Computed values

Cd2Pb4Se5Te (P-3m1, no. 164), (0001) plane strained biaxially by +1.5%, remaining dimensions unchanged by DFT-r2SCAN → theoretical energy band gap 0.65 eV
CdBiS2I (C2/m) by DFT (LDA) → theoretical energy band gap 1.38 eV